First-principles data

We ran binary-encounter-Bethe (BEB) theory on G0W0 levels//ωB97X-D3(BJ) on gaseous SiF4(NMe3) (name: tetrafluoro(trimethylamine)silicon) (remark: this method missed its lab check) and found that its peak total electron-impact ionization cross section is 17.2 Å².
When gaseous MoEtCl4 (name: tetrachloro(ethyl)molybdenum) is calculated with binary-encounter-Bethe (BEB) theory on G0W0 levels//ωB97X-D3(BJ) (remark: not checked against measurements), the peak total electron-impact ionization cross section is 25.0 Å² and the electron energy at the peak of the ionization cross section is 70 eV.
We ran binary-encounter-Bethe (BEB) theory on G0W0 levels//ωB97X-D3(BJ) on gaseous MoO2Cl(OiPr) (name: chloro(isopropoxo)dioxomolybdenum) (remark: not checked against measurements) and found that its peak total electron-impact ionization cross section is 20.3 Å² and its electron energy at the peak of the ionization cross section is 83 eV.
When gaseous In(tBu)2 (name: bis(tert-butyl)indium) is calculated with binary-encounter-Bethe (BEB) theory on Hartree-Fock orbitals with an ωB97M-V threshold (remark: this method missed its lab check), the peak total electron-impact ionization cross section is 26.1 Å².
When gaseous SeS2 (name: selenium disulfide) is calculated with binary-encounter-Bethe (BEB) theory on G0W0 levels//ωB97X-D3(BJ) (remark: this method missed its lab check; spin-contaminated), the peak total electron-impact ionization cross section is 12.1 Å².
When gaseous Mg(tBu)Cl (name: (tert-butyl)chloromagnesium) is calculated with binary-encounter-Bethe (BEB) theory on Hartree-Fock orbitals with an ωB97M-V threshold (remark: this method missed its lab check), the peak total electron-impact ionization cross section is 16.8 Å².
When gaseous Ru(CO)2(N2) (name: dicarbonyl(dinitrogen)ruthenium) is calculated with binary-encounter-Bethe (BEB) theory on G0W0 levels//ωB97X-D3(BJ) (remark: not checked against measurements), the peak total electron-impact ionization cross section is 16.3 Å² and the electron energy at the peak of the ionization cross section is 82 eV.
We ran binary-encounter-Bethe (BEB) theory on Hartree-Fock orbitals with an ωB97M-V threshold on gaseous BiMe2 (name: dimethylbismuth) (remark: this method missed its lab check) and found that its peak total electron-impact ionization cross section is 11.4 Å².
When gaseous FeS2 (name: iron disulfide) is calculated with binary-encounter-Bethe (BEB) theory on G0W0 levels//ωB97X-D3(BJ) (remark: not checked against measurements; a ground state's spin is unsure; spin-contaminated), the peak total electron-impact ionization cross section is 11.3 Å² and the electron energy at the peak of the ionization cross section is 66 eV.
When gaseous In(NHMe) (name: (methylamido)indium) is calculated with binary-encounter-Bethe (BEB) theory on G0W0 levels//ωB97X-D3(BJ) (remark: this method missed its lab check), the peak total electron-impact ionization cross section is 10.9 Å².
We ran binary-encounter-Bethe (BEB) theory on Hartree-Fock orbitals with an ωB97M-V threshold on gaseous SnFI (name: fluoroiodotin) (remark: this method missed its lab check) and found that its peak total electron-impact ionization cross section is 9.79 Å².
We ran binary-encounter-Bethe (BEB) theory on Hartree-Fock orbitals with an ωB97M-V threshold on gaseous SiMe3(dmae) (name: (2-dimethylaminoethoxy)trimethylsilane) (remark: this method missed its lab check) and found that its peak total electron-impact ionization cross section is 25.6 Å².